First-principles data

compound & symmetry & method & result \\
\hline
BeGeAsP & I2$_{1}$2$_{1}$2$_{1}$, no. 24 & r2SCAN shifted to the HSE06 gap & refractive index n (λ → ∞) 3.15; high-frequency dielectric constant 9.91; refractive index n (λ = 589 nm) 3.53; double refraction at long wavelengths 0.047; Δn(589 nm) 0.071; direct absorption edge (α = 1 μm⁻¹) 2.67 eV \\
Mg$_{4}$MnSe$_{5}$ & Cm, no. 8 & r2SCAN+rVV10 & elastic constant C$_{11}$ 83.2 GPa; elastic constant C$_{12}$ 33.1 GPa; elastic constant C$_{13}$ 38.9 GPa; elastic constant C$_{22}$ 79.0 GPa; elastic constant C$_{23}$ 42.6 GPa; elastic constant C$_{33}$ 73.5 GPa \\
AgAuS3 & P21/c & r2SCAN & volume 22.6 Å³/atom \\
Fe$_{2}$MnSb & Fm$\bar{3}$m, no. 225 & r2SCAN & reflectivity at 450 nm 50 %; reflectivity at 550 nm 52 %; reflectivity at 633 nm 51 %; reflectivity at 650 nm 51 % \\